{"compound": "CaHgC₂O₆", "space_group": "R-3", "method": "hybrid DFT (HSE06)", "calculated VBM–CBM gap [eV]": 3.79}
{"compound": "sigma-AlTa₂", "method": "r2SCAN, with independent particles", "film k at 365 nm": 2.78, "refractive index n of the film at 365 nm": 2.38}
{"compound": "CdSc₃N", "space_group": "Pm-3m", "method": "DFT (r2SCAN)", "formation energy from the elements [eV/atom]": -1.12}
{"compound": "BaSr3Zr4Se12", "space_group": "Pm", "method": "DFT (r2SCAN)", "formation energy from the elements [eV/atom]": -1.90}